Simulation summary

[PBEsol (partly with r²SCAN force constants) + T-matrix and Boltzmann transport] 4H-SiC (space group P63mc), Co on Si's site, 4H polytype, hexagonal (h) Si site, charge -2, 3 unpaired electrons, no free-carrier scattering, 1e20 defects/cm³, averaged over directions (remark: the same calculation in r2SCAN missed its lab check on dopants that give free carriers; leaves out scattering by the defect's spin or reorientation; from a small supercell, whose images affect the defect strongly): lattice thermal conductivity κL at 300 K in the mass-only approximation for defect scattering = 264 W/m·K
[HSE06 ΔSCF on r²SCAN+rVV10 geometries] hydrogen-passivated Si(100)-2×1 surface with a single H on every dimer atom, Ga atom (in C2H6Ga; bonded to 2 C, and to Si of the surface) of the adsorbed product of the step Si-H* + GaMe3 → Si-GaMe2* + CH4, at a coverage of 0.85/nm² (remark: its lab check passed, but had no case like this; its calibration, in a metal, may not carry over; the product may have lower forms): EB(Ga 2p3/2) (adsorbate-free surface E_vac = 0, calibrated to one experimental line) = 1121.84 eV
[one-shot HSE06 on r²SCAN+rVV10 orbitals and geometries] unsupported 6-cation-layer (001) slab cleaved from ferroelectric o-Hf0.5Zr0.5O2 (Pca21), polar axis c, Hf and Zr in alternate planes, in-plane lattice relaxed, with areas as cut, with 1 × (OH⁻ added on the positive face and H⁺ added on the negative face) per 26 Å² cell (remark: not checked against measurements; rough, as the bare film leaves this phase): reaction energy ΔE per +/− charge pair deposited on the surfaces of the adsorbate-free slab, with H2O as reactant (negative if downhill) = 1.166 eV
[r²SCAN+rVV10] amorphous Si3N4 surface with 4.3 NH2 nm⁻² and 4.3 NH nm⁻², reaction N-H* + Ru(tmm)(CO)3 → N-Ru(CO)3(tmm·H)* (Ru(tmm)(CO)3 = tricarbonyl(trimethylenemethane)ruthenium) at a full inhibitor layer of benzenethiol (bound by PhSH + NH2* → C6H5S* + NH3; 3.4 per nm²), lateral cell area: 1.16 nm² (remark: not checked against measurements; from a constrained structure, not a true saddle; its edge-sharing tetrahedra may be unusually reactive; one patch of a glass that a learned potential made; the slab has a lower form): apparent activation energy relative to the separated reactants = 3.45 eV, barrier height measured from the adsorbed state = 3.95 eV, shift of the transition-state energy by the inhibitor, inhibited less uninhibited surface, each at its best site = 3.07 eV
[DFT (r2SCAN)] substitutional Cu on the Al site at the Σ3 (111)[1-10] symmetric tilt grain boundary of CsCl-type RuAl, area per solute atom of 0.62 nm² (remark: not checked against measurements; the fracture surfaces are metastable): Rice-Wang strengthening energy per solute atom (positive = strengthening, negative = embrittling), solute in its most stable site on either fracture surface = -0.19 eV, ΔW_sep (solute at its lowest-energy fracture-surface site) = -0.05 J/m^2, solute segregation energy to the free surface of RuAl, substitutional bulk reference, most favourable site on either fracture surface (negative favours segregation) = -0.84 eV
[LDA + Landauer transport] Mn at the Σ13 (431)[-111] symmetric tilt grain boundary in fcc Cu, substituting for Cu, 1.02 solute atoms per nm² (remark: the same calculation in r2SCAN missed its lab check on pure metals' clean boundaries; the functionals differ widely on the added resistance; what a magnetic solute adds depends strongly on the functional; may not be converged): ΔRA relative to the clean boundary = 0.035 fΩ m², resistance-area product = 0.172 fΩ m², average reflection probability R = 16.6 %, areal Landauer conductance = 0.9667 ×10¹⁵ S/m²
[HSE06 on r²SCAN geometries] In-Ga-Zn oxide (amorphous, 2:1:2 metal atomic ratio), Zn atom (bonded to 4 O; 2.89 Å from the defect) at interstitial H (charge +1; as a hydroxyl; nearest metals Zn at 2.5 Å, Zn at 2.6 Å, In at 2.8 Å, Zn at 2.9 Å and Zn at 3.0 Å) (remark: such values missed their lab check; a learned potential made the glass): ⁶⁷Zn NMR quadrupolar coupling parameter C_Q = 25.5 MHz
[transition-state theory on optB88-vdW//r²SCAN+rVV10] amorphous SiO2 surface bearing 4.1 OH groups per nm², reaction O-H* + Ta(NtBu)(NMe2)3 → O-Ta(NHtBu)(NMe2)3* (Ta(NtBu)(NMe2)3 = (tert-butylimido)tris(dimethylamido)tantalum), at a gas pressure of 10 Pa, in a 1.45 nm² simulation cell (remark: r2SCAN+rVV10 missed its lab check on sticking probabilities; no saddle was found; one patch of a glass that a learned potential made; the product can fall back, so it assumes a further step that takes 1 s; the reference surface relaxed to a lower form; the slab has a lower form): log10 of the site-normalized net reaction rate in s⁻¹ at 150 °C, with competing channels neglected = 4.1, log10 of the site-normalized net reaction rate in s⁻¹ at 250 °C, with competing channels neglected = 4.1, log10 of the site-normalized net reaction rate in s⁻¹ at 350 °C, with competing channels neglected = 3.6, log10 of the site-normalized net reaction rate in s⁻¹ at 450 °C, with competing channels neglected = 0.9
[binary-encounter-Bethe (BEB) theory on Hartree-Fock orbitals with an ωB97M-V threshold] gaseous W(CO)(PH3), name: carbonyl(phosphine)tungsten (remark: not checked against measurements; Hartree-Fock's electronic state may differ from DFT's): total electron ionization cross section at 8 eV = 0.360 Å², total electron ionization cross section at 10 eV = 1.48 Å², total electron ionization cross section at 12 eV = 2.68 Å², total electron ionization cross section at 15 eV = 4.36 Å², total electron ionization cross section at 20 eV = 7.41 Å², total electron ionization cross section at 30 eV = 11.3 Å²
[r²SCAN on r²SCAN+rVV10 geometries] amorphous InGaZnO4 bearing 6.9 OH groups per square nanometer, surface O atom (bonded to Zn and Ga, and to C of the adsorbate; 0.5 Å below the adsorbate-free surface's top heavy atom) beside intact adsorbed CO2, at a coverage of 0.86/nm² (remark: one small patch, and a learned potential made the glass; the surface is metastable, as it has a lower form; at best metastable, as a reacted form is lower; a bond of the surface opens): net Bader charge of the oxygen atom in the ground state = -1.24 e, O Bader charge (core-hole state, incl. hole charge) = -0.74 e
[LAK on r²SCAN geometries] In-Ga-Zn oxide (amorphous, 1:3:2 metal atomic ratio), O atom (bonded to 2 Ga and 1 Zn; 2.85 Å from the defect) at interstitial H (charge +1; as a hydroxyl; nearest metals Ga at 2.3 Å, Zn at 2.4 Å, Ga at 3.3 Å, Zn at 3.3 Å and Zn at 3.4 Å) (remark: such values missed their lab check; a learned potential made the glass): C_Q(¹⁷O) = 5.85 MHz
[harmonic transition-state theory on RPBE//rev-vdW-DF2] reaction Ni(CO)3* → Ni(CO)2* + CO* on Ni-terminated δ-Ni2Si(100) (axes b < a < c): log10(kf/s⁻¹) at 200 °C = 10.2, log10(kf/s⁻¹) at 300 °C = 10.7, log10(kf/s⁻¹) at 400 °C = 11.1, log10 of the reverse rate constant in s⁻¹ at 300 °C, per site at unit coverages = 7.4